GGA-PBE predicts that Hf2O8TiZr (space group P-42m) (remark: doubtful: the cell and its end members may not have kept one structure) has a formation energy referenced to the Pban phases of HfZrO4 and HfTiO4 of -7.542 meV per atom.